compound & symmetry & theory & bulk modulus [GPa] \\
\hline
NaAgCl2 & P4/mmm & MACE-MPA-0+D3(BJ) (machine-learned potential) & 36 \\